Simulation summary

Formula & Symmetry & Case & expt. & Functional & Remark & Result \\
\hline
WCu3 & Fm-3m & -3.6% biaxial strain in the (001) plane & - & HSE & - & mean magnitude of the group velocity on the Fermi surface 5.026 10⁵ m/s \\
gamma-zirconium monohydride & - & - & - & r²SCAN & doubtful & mean magnitude of the group velocity on the Fermi surface 3.455 10⁵ m/s \\
Cu3Au-type Ni₃Sn & - & +1.2% uniaxial deformation along [001] & - & LDA & - & mean magnitude of the group velocity on the Fermi surface 1.449 10⁵ m/s \\
L12 Pt₃Ag & Pm-3m & +0.75% uniaxial deformation along [111] & - & r²SCAN & - & mean magnitude of the group velocity on the Fermi surface 4.319 10⁵ m/s; energy difference ΔE with respect to the unstrained lattice 0.583 meV atom⁻¹; longitudinal stress in uniaxial tension (+) or compression (−) 1.588 GPa \\
Ta₂MnIn & P4/mmm & - & - & LDA & doubtful & mean magnitude of the group velocity on the Fermi surface 3.560 10⁵ m/s \\
MnPtNi₂ & P4/mmm & - & - & r²SCAN & doubtful & mean magnitude of the group velocity on the Fermi surface 4.472 10⁵ m/s \\
W2RuPt & P4/mmm & - & - & r²SCAN-L & - & mean magnitude of the group velocity on the Fermi surface 6.108 10⁵ m/s \\
L12 TiRh₃ & - & - & - & LDA & - & mean magnitude of the group velocity on the Fermi surface 3.953 10⁵ m/s \\
ZrSiC₂ & Pmm2 & - & - & r²SCAN & doubtful & mean magnitude of the group velocity on the Fermi surface 6.209 10⁵ m/s \\
YbPd₂Pt & P4/mmm & -1.6% isotropic strain within the (001) plane & - & HSE & - & mean magnitude of the group velocity on the Fermi surface 2.319 10⁵ m/s; energy difference ΔE with respect to the unstrained lattice 3.972 meV atom⁻¹; average in-plane stress (σ_xx + σ_yy)/2 (tensile > 0) -2.382 GPa \\
WIrNi₂ & I4/mmm & - & - & HSE & - & mean magnitude of the group velocity on the Fermi surface 4.540 10⁵ m/s \\
TaCu & Pm-3m & - & - & r²SCAN & doubtful & mean magnitude of the group velocity on the Fermi surface 3.337 10⁵ m/s \\
MnTe (manganese telluride) & P6₃/mmc & -1% isotropic strain within the (0001) plane & unstrained MnTe (NiAs type, P63/mmc): ordered moment = 5 μB (for Mn) & GGA-PBEsol & - & mean magnitude of the group velocity on the Fermi surface 3.086 10⁵ m/s; maximum spin magnetic moment on a single atom 3.713 μB; energy difference ΔE with respect to the unstrained lattice 1.091 meV atom⁻¹; average in-plane stress (σ_xx + σ_yy)/2 (tensile > 0) -0.752 GPa \\
L12 AuCu₃ & - & - & - & HSE & doubtful & mean magnitude of the group velocity on the Fermi surface 11.62 10⁵ m/s \\
omega-titanium & - & - & - & r²SCAN & - & mean magnitude of the group velocity on the Fermi surface 2.153 10⁵ m/s \\
AgCu & P4/mmm & -1% uniaxial deformation along [100] & - & BEEF-vdW & doubtful & mean magnitude of the group velocity on the Fermi surface 11.66 10⁵ m/s \\